Calculated properties

| Crystal | Space group | Case | Functional | Remark | Result | lab value |
|---|---|---|---|---|---|---|
| (11-20) AgCu2Ni surface | R3m, no. 160 | 3.9 Å film | PBEsol | - | surface energy γ 1.70 J m-2 | - |
| PoGa2Se4 | I4/m | (101) surface, 9.7 Å film | TASK | - | valence band maximum below the vacuum level 5.83 eV | - |
| Mg3Rh2RuSn3 | P-62m, no. 189 | - | r2SCAN | - | cell parameter a 7.539 Å; unit cell dimension c 3.272 Å; calculated density 7.587 g/cc; avg. NN distance rNN 2.757 Å; minimum nearest-neighbour distance 2.705 Å | - |
| (110) Hf3Mn2Pd surface | P4/mmm, no. 123 | 9.0 Å film | PBEsol | - | mean density of states in a window of roughly ±0.2 eV centred on EF 0.982 states/eV per atom; electron spin polarization in an energy window around EF -44.92 %; maximum atom-resolved spin moment 1.939 Bohr magnetons | - |
| anti-CdI2-type dititanium oxide | P-3m1, no. 164 | - | GFN1-xTB (tight binding) | - | mean density of states in a window of roughly ±0.4 eV centred on EF 2.717 states/eV per atom | - |
| AlCu7 | Fm-3m, no. 225 | neutral antisite Al on the Cu sublattice (next to 2 Al and 10 Cu), 32-atom cell | r2SCAN | - | mean outward relaxation of the nearest neighbours around the defect 0.018 Å; maximum host-atom displacement 0.091 Å | - |
| barium carbide (BaC2) | C2/c, no. 15 | (010) slab, 9.4 Å film | PBEsol | - | valence band maximum below the vacuum level 3.94 eV | - |
| NbRu3Ta5W3 | Pm, no. 6 | - | r2SCAN | - | cell parameter a 6.392 Å; b lattice parameter 3.183 Å; unit cell dimension c 9.580 Å | - |
| LaRhGa3 | I4mm | neutral Rh-on-Ga antisite (5-fold site), 25-atom cell, from the pure elements | PBEsol | - | formation enthalpy 0.04 eV | - |
| C49-titanium disilicide | - | - | rev-vdW-DF2 | doubtful: it includes the strain energy of another functional's geometry | formation energy from the elements -0.57 eV/atom | TiSi2 (Fddd): formation enthalpy -42.9 kcal/mol (298 K) |
| Ba2Y2Ge2O | I4/mmm | (100) surface, 7.0 Å film | PBEsol | - | vacuum work function 2.90 eV | - |
| (101) Mn3Si4 surface | I4/mmm, no. 139 | 8.5 Å film | r2SCAN | - | net spin moment 0.68 μB/atom | - |
| La3Cr2N6 | I4/mmm | (101) surface, 3.7 Å film | PBEsol+SOC | - | surface energy γ 1.19 J m-2 | - |
| AlB2-type titanium diboride | P6/mmm, no. 191 | As substituting for Ti, 1 in 8 | HSE06 | - | substitutional energy 8.17 eV | - |
| (311) γ′-trinickel aluminide surface | Pm-3m, no. 221 | 5.3 Å film | LDA | - | vacuum work function 4.66 eV | - |
| Re2SSe2Te | P-1, no. 2 | - | LDA | doubtful: it includes the strain energy of another functional's geometry | formation energy from the elements -0.42 eV/atom | - |
| Pd5V4 | - | thin (001)-oriented layer, about 7 Å thick, with Ag for the outermost Pd | HSE06 | - | mean density of states in a window of roughly ±0.2 eV centred on EF 0.433 states/eV per atom | - |
| (001) N4YZr4 surface | I4/m, no. 87 | 9.1 Å film | r2SCAN+D3(BJ)-ATM | - | surface energy γ 1.76 J m-2 | - |
| Ba2HfO6Y | Fm-3m, no. 225 | neutral Ba vacancy, 40-atom cell | HSE06 | - | mean density of states in a window of roughly ±0.4 eV centred on EF 0.703 states/eV per atom | - |
| TiNb3C2As2 | P3m1 | - | r2SCAN | - | mean density of states in a window of roughly ±0.2 eV centred on EF 0.268 states/eV per atom | - |
| CuP4 | P2_1/c, no. 14 | - | r2SCAN | - | mean density of states in a window of roughly ±0.2 eV centred on EF 0.324 states/eV per atom | - |
| (100) Al3Ga2Mg2 surface | C2/m, no. 12 | 9.4 Å film | PBEsol | - | vacuum work function 4.04 eV | - |
| Cu2LaY | P4/mmm, no. 123 | - | r2SCAN | - | cell parameter a 5.051 Å; unit cell dimension c 3.513 Å | - |
| Rh3TiZr2 | Immm, no. 71 | neutral antisite Rh on the Zr sublattice, 36-atom cell | r2SCAN+rVV10 | - | mean density of states in a window of roughly ±0.4 eV centred on EF 0.548 states/eV per atom | - |
| Ca4In2PdPt3 | P1, no. 1 | - | PET-OMAD-S (machine-learned potential) | - | volume 22.1 Å³/atom | - |
| BiFeSbSc3Ti3 | P-6, no. 174 | - | PBEsol | - | volume 19.7 Å³/atom | - |
| AgInSeTe | Cc, no. 9 | - | WC | doubtful: the gap is so narrow that the bands may be crossed or inverted | computed lowest direct band-gap energy E_dir 0.040 eV | - |
| GaGe5Mn6Sc | P-6m2, no. 187 | neutral antisite Mn on the Ge sublattice (site 3 of 4), 39-atom cell | PBEsol | - | mean density of states in a window of roughly ±0.4 eV centred on EF 0.819 states/eV per atom; electron spin polarization in an energy window around EF 30.14 %; net spin magnetisation per cell 30.57 Bohr magnetons; maximum atom-resolved spin moment 2.493 Bohr magnetons | - |
| t-zirconium dioxide | - | - | PBEsol | - | cell parameter a 3.584 Å; unit cell dimension c 5.177 Å | a = 5.11 Å (tetragonal, face-centred fluorite-type cell) |
| CsIBr2 | R-3m | (10-10) surface, 14.8 Å film | r2SCAN | - | E_vac − E_CBM 3.97 eV | - |
| Mo7Nb2TaW | Cm, no. 8 | - | HSE06 | doubtful: it includes the strain energy of another functional's geometry | ΔE_mix vs. C2/m TaNb2W8 and C2/m TaNb2Mo8 -1.573 meV per atom | - |
| Sc5Pt4Sn | P4/mmm | - | PET-OMat-S (machine-learned potential) | - | bulk modulus B 106 GPa | - |